Cs2SnICl3 (space group I4mm, tetragonal); r2SCAN+rVV10; hole effective mass in the ab plane: 0.16 m0
NH4I3 (space group Pnma); HSE06; calculated E_g^dir: 2.65 eV; calculated band gap with SOC: 2.37 eV; calculated min. direct gap (incl. SOC): 2.39 eV
C16H13BrN2O2 (space group P-1, triclinic); r2SCAN+rVV10; m_e* (12° from [01−1]): 6.7 m0; electron mass in a direction 19° away from the perpendicular to the b–c plane: 22 m0
ZnNpF6·3H2O (space group C2/c); r2SCAN+U; total magnetic moment per atom: 0.00 Bohr magnetons per atom